Computed values

With PBEsol, we obtain for Si: the Si(001) surface with 1 Cl, 1 F and 2 H added, structure 809bd2 a net change in energy since the start of -2.58 eV.
With PBEsol, we obtain for HfO2: polar orthorhombic HfO2 with 1 Si added, and 1 Hf and 2 O removed, in charge state +2, structure 2f8495 a net change in energy since the start of -0.37 eV.
With PBEsol, we obtain for SiC: 4H-SiC with 1 O added, and 2 C and 1 Si removed, in charge state +2, structure 09187d a net change in energy since the start of -2.43 eV.